First-principles data

r2SCAN gives ordered TiP$_{0.5}$Sb$_{0.5}$ (space group P6$_{3}$/mmc) a reflectance at 589 nm of 42.97 %, a refractive index at 589 nm of 3.179, an extinction coefficient at 589 nm of 2.199, a refractive index at 193 nm of 1.804 and an extinction coefficient at 193 nm of 2.312.

PBEsol predicts that Mg$_{8}$S$_{3}$O$_{2}$SeTe$_{2}$ (space group Pmm2) has a reflectance at 589 nm of 17.92 %, a refractive index at 589 nm of 2.465, a refractive index at 193 nm of 2.082 and an extinction coefficient at 193 nm of 1.932.

r2SCAN gives NiAu$_{2}$ (space group Cmcm) a reflectance at 589 nm of 62.56 %, a refractive index at 589 nm of 2.634, an extinction coefficient at 589 nm of 3.865 and an extinction coefficient at 193 nm of 1.600.

r2SCAN predicts that WC (space group F-43m) (remark: doubtful: two programs disagree under PBEsol) has a reflectance at 589 nm of 55.31 % and an extinction coefficient at 589 nm of 3.325.

G0W0+BSE predicts that Ba$_{2}$HfGeO$_{6}$ (space group P4/mmm) has a reflectance at 589 nm of 12.27 % and a refractive index at 589 nm of 2.079.

rev-vdW-DF2 gives HNiS$_{2}$ (space group Pmn2$_{1}$) a reflectance at 589 nm of 45.26 %, a refractive index at 589 nm of 2.465, an extinction coefficient at 589 nm of 2.451, a refractive index at 193 nm of 1.606 and an extinction coefficient at 193 nm of 0.918.

LDA predicts that NiAs-type scandium monotelluride (space group P6$_{3}$/mmc) has a reflectance at 589 nm of 31.75 %, a refractive index at 589 nm of 2.257, an extinction coefficient at 589 nm of 1.618, a refractive index at 193 nm of 1.740 and an extinction coefficient at 193 nm of 2.312.

rev-vdW-DF2 gives InB$_{3}$N$_{2}$P$_{2}$ (space group Pmm2) (under biaxial strain of -1.5% in the (010) plane) a reflectance at 589 nm of 35.84 %, a refractive index at 589 nm of 3.190, an extinction coefficient at 589 nm of 1.527, a refractive index at 193 nm of 2.605 and an extinction coefficient at 193 nm of 0.743.

r2SCAN gives V$_{5}$MoSi$_{2}$ (space group P$\bar{4}$m2) a reflectance at 589 nm of 59.39 %, a refractive index at 589 nm of 4.167, an extinction coefficient at 589 nm of 3.787, a refractive index at 193 nm of 1.689 and an extinction coefficient at 193 nm of 2.278.

PBEsol gives La2Ni4CuSi3 (space group P-4m2) (-0.5% biaxial strain in the (110) plane) a reflectance at 589 nm of 53.42 %, a refractive index at 589 nm of 2.493, an extinction coefficient at 589 nm of 3.034, a refractive index at 193 nm of 1.637 and an extinction coefficient at 193 nm of 1.868.

r2SCAN gives Ti7Ni (space group I4/mmm) a reflectance at 589 nm of 56.51 %, a refractive index at 589 nm of 2.739, an extinction coefficient at 589 nm of 3.348, a refractive index at 193 nm of 0.947 and an extinction coefficient at 193 nm of 1.789.

PBEsol predicts that ordered PbGeS$_{0.5}$Se$_{1.5}$ (space group I4/mmm) (at a pressure of 4 GPa) has a reflectance at 589 nm of 65.33 %, a refractive index at 589 nm of 5.468, an extinction coefficient at 589 nm of 4.609, a refractive index at 193 nm of 1.077 and an extinction coefficient at 193 nm of 1.585.

PBEsol predicts that antiperovskite Sr$_{3}$SnO (under biaxial strain of -2% in the (001) plane) has a reflectance at 589 nm of 38.85 %, a refractive index at 589 nm of 3.341, an extinction coefficient at 589 nm of 1.735, a refractive index at 193 nm of 0.949 and an extinction coefficient at 193 nm of 1.404.

r2SCAN predicts that Pd2CuSn (space group Pmmm) has a reflectance at 589 nm of 63.08 %, a refractive index at 589 nm of 2.386, an extinction coefficient at 589 nm of 3.793, a refractive index at 193 nm of 1.410 and an extinction coefficient at 193 nm of 1.808.

r2SCAN gives YHf$_{4}$Mn$_{5}$ (space group P4/mmm) a reflectance at 589 nm of 47.50 %, a refractive index at 589 nm of 3.006, an extinction coefficient at 589 nm of 2.618, a refractive index at 193 nm of 1.359 and an extinction coefficient at 193 nm of 2.422.

OFR2 predicts that MoCuAl2 (space group P4/mmm) (+2.4% biaxial strain in the (100) plane) has a reflectance at 589 nm of 42.93 %, a refractive index at 589 nm of 3.206, an extinction coefficient at 589 nm of 2.187, a refractive index at 193 nm of 2.076 and an extinction coefficient at 193 nm of 2.466.

PBEsol gives Ga$_{4}$AlN$_{2}$P$_{3}$ (space group R3m) (at a pressure of 10 GPa) a reflectance at 589 nm of 27.50 %, a refractive index at 589 nm of 3.200, an extinction coefficient at 589 nm of 0.127, a refractive index at 193 nm of 1.643 and an extinction coefficient at 193 nm of 2.908.

r2SCAN gives Mg$_{2}$Hg$_{2}$Zn$_{3}$CuS$_{8}$ (space group Pm) a reflectance at 589 nm of 15.87 %, a refractive index at 589 nm of 2.301, an extinction coefficient at 589 nm of 0.209, a refractive index at 193 nm of 2.583 and an extinction coefficient at 193 nm of 1.361.

LDA gives ZrNbGe2 (space group P-6m2) (at 5 GPa) a reflectance at 589 nm of 45.17 %, a refractive index at 589 nm of 3.388, an extinction coefficient at 589 nm of 2.337, a refractive index at 193 nm of 2.135 and an extinction coefficient at 193 nm of 2.123.

r2SCAN+D3(BJ) predicts that TiNb3Se8 (space group P-3m1) (on the lattice of TiNb3S8) has a reflectance at 589 nm of 33.13 %, a refractive index at 589 nm of 2.105, an extinction coefficient at 589 nm of 1.718, a refractive index at 193 nm of 1.781 and an extinction coefficient at 193 nm of 2.123.

rMS-RPBEl gives Ge$_{5}$CdSe$_{4}$Te$_{2}$ (space group Pmm2) a reflectance at 589 nm of 55.75 %, a refractive index at 589 nm of 3.720, an extinction coefficient at 589 nm of 3.369, a refractive index at 193 nm of 0.843 and an extinction coefficient at 193 nm of 2.148.

HLE17 gives Ca$_{2}$IrO$_{4}$ (space group I4/mmm) a reflectance at 589 nm of 11.45 %, a refractive index at 589 nm of 1.975, an extinction coefficient at 589 nm of 0.266, a refractive index at 193 nm of 2.387 and an extinction coefficient at 193 nm of 1.745.

PBEsol predicts that Mg$_{7}$MnO$_{8}$ (space group P4/mmm) (+0.5% strain applied along the [110] axis) has a reflectance at 589 nm of 9.594 %, a refractive index at 589 nm of 1.897, an extinction coefficient at 589 nm of 0.002, a refractive index at 193 nm of 2.004 and an extinction coefficient at 193 nm of 0.493.

PBEsol predicts that LaPd4Si (space group Cmmm) has a reflectance at 589 nm of 60.29 %, a refractive index at 589 nm of 2.253, an extinction coefficient at 589 nm of 3.480, a refractive index at 193 nm of 1.420 and an extinction coefficient at 193 nm of 1.535.